First-principles data

CuBiO$_2$ [P4mm] / PBE+D3(BJ) / formation energy -0.70 eV/atom